Calculated properties

## WMoSe2Te2 (P3m1), neutral Se-on-Mo antisite, 24-atom cell
rev-vdW-DF2 results
remark: doubtful: the moment doesn't fit the electron count, so bands are partly filled on this k-mesh
net spin moment of the cell: 0.667 μB
largest spin moment on one atom: 0.178 μB

## trigonal Cd2SeTe (P3m1, #156), Sb replacing Te, 1 in 9
PBE results
remark: doubtful
net spin moment of the cell: 0.000 μB
largest spin moment on one atom: 0.000 μB

## GeSe, Al substituting for Ge in a sheet, 12.5% Al
MS2 results
remark: doubtful
net spin moment of the cell: 0.003 μB
largest spin moment on one atom: 0.000 μB

## trigonal Zn2MgO3 (P3m1, #156), neutral vacant Zn site (site 2 of 2), under +0.75% of biaxial strain in the (0001) plane ({111} on the underlying cubic axes), 24-atom cell
LAK results
net spin moment of the cell: 2 μB
largest spin moment on one atom: 0.429 μB

## hexagonal MoSeTe (P-6m2, #187), Bi replacing Te, 1 in 8
r²SCAN+D3(BJ) results
remark: doubtful: the moment doesn't fit the electron count, so bands are partly filled on this k-mesh
net spin moment of the cell: 0.750 μB
largest spin moment on one atom: 0.100 μB

## WMoO6 (Amm2), V substituting for Mo, 1 in 4
WC results
remark: doubtful
net spin moment of the cell: 0.329 μB
largest spin moment on one atom: 0.036 μB

## monoclinic Zr3Ge3N8 (C2, #5), Al replacing Ge (site 2 of 2), 1 in 6
PBEsol results
net spin moment of the cell: 0.973 μB
largest spin moment on one atom: 0.100 μB

## SnGeSiN4 (Cc), In substituting for Sn, 1 in 4
PBE results
net spin moment of the cell: 0.996 μB
largest spin moment on one atom: 0.069 μB

## hexagonal lithium phosphide (P63/mmc, #194), Se replacing P, 1 in 6
PBE+D3(BJ) results
remark: doubtful: the moment doesn't fit the electron count, so bands are partly filled on this k-mesh
net spin moment of the cell: 0.852 μB
largest spin moment on one atom: 0.015 μB

## trigonal Zn2CdTe3 (P3m1, #156), neutral F interstitial defect, 24-atom cell
PBEsol results
remark: doubtful
net spin moment of the cell: 0.209 μB
largest spin moment on one atom: 0.023 μB

## YScInN3 (Cmmm), neutral Y vacancy (site 2 of 2), 24-atom cell
PBE results
remark: doubtful
net spin moment of the cell: 0.927 μB
largest spin moment on one atom: 0.073 μB

## rhombohedral manganese(II) oxide (MnO) (R-3m, #166), Cl replacing O, 1 in 14
PW91 results
remark: doubtful
net spin moment of the cell: 0.001 μB
largest spin moment on one atom: 4.242 μB

## SrB6 (Pm-3m), neutral B vacancy, 56-atom cell
optB88-vdW results
remark: doubtful
net spin moment of the cell: 0.430 μB
largest spin moment on one atom: 0.194 μB

## rhombohedral Ge5SiN8 (R-3m, #166), Bi replacing Ge (4-fold site), 1 in 10
SCAN results
remark: doubtful
net spin moment of the cell: 0.436 μB
largest spin moment on one atom: 0.078 μB

## alpha-zinc chloride, Au replacing Zn, 1 in 10
PBEsol results
net spin moment of the cell: 1 μB
largest spin moment on one atom: 0.393 μB

## monoclinic ZrHfMg4O8 (C2/m, #12), neutral Hf antisite on the Mg site (6-fold site), 28-atom cell
PBEsol results
remark: doubtful: the moment doesn't fit the electron count, so bands are partly filled on this k-mesh
net spin moment of the cell: 1.316 μB
largest spin moment on one atom: 0.267 μB